Calculated properties

Task: estimate the r²SCAN result for orthorhombic MgScGaS4 (space group Imma, #74).
Answer: volume 20.1 Å3/atom

Q: What does r²SCAN give for orthorhombic Zr2Al5Si (space group Pbam, #55)?
A: The ratio of absorption cross-section to particle volume for a small sphere suspended in water at wavelengths of 400 to 700 nm is 17 μm²/μm³ and the ratio of absorption cross-section to particle volume for a small sphere suspended in water at wavelengths of 700 to 1350 nm is 3.6 μm²/μm³.

Task: estimate the r²SCAN result for orthorhombic Sr2PtAgAl4 (space group Amm2, #38).
Answer: Pt–Al nearest-neighbor distance 2.54 Å, Ag–Al nearest-neighbor distance 2.63 Å, Sr–Pt nearest-neighbor distance 3.13 Å and Sr–Ag nearest-neighbor distance 3.18 Å

Q: What does r²SCAN give for rhombohedral Ca3HfTa3N8 (space group R-3m, #166)?
A: The interband ε2 at 3 eV is 9.6 and the interband ε2 at 5 eV is 3.3.